Calculated properties

Task: estimate the r2SCAN+rVV10 result for P-3m1 NiTe2(0001) on F-43m GaAs(111)B.
Answer: minimum distance across the interface d_min 2.38 angstrom and interface dipole potential step ΔV 0.03 eV

Task: estimate the r2SCAN+rVV10 result for Pm-3m LuMg(110) on P-3m1 BaMg2Sb2(0001).
Answer: minimum distance across the interface d_min 2.83 angstrom and interface dipole potential step ΔV 0.73 eV

Q: What does r2SCAN+rVV10 give for a TaSb2(10-1)/Rb2ZnCl4(001) stack?
A: The minimum distance across the interface d_min is 3.54 angstrom and the interface dipole potential step ΔV is 0.29 eV.

Q: What does r2SCAN+rVV10 give for a RuB2(110)/InGaSb2(100) [zincblende (110)] stack?
A: The minimum distance across the interface d_min is 2.37 angstrom and the interface dipole potential step ΔV is 1.33 eV.